{"compound": "coincidence interface of Pnma NiSi(010) with Ta-terminated WC-type TaN(0001)", "system": "5:19 surface unit cells, twist angle 7.4°, in-plane strain in TaN of 3.5% and -3%", "method": "r2SCAN", "remark": "not checked against measurements; an idealized interface; the partner is strained, as a thick film wouldn't be; a lower structure may exist", "energy per unit area to cleave the NiSi just behind its interfacial layer [J m-2]": 3.08}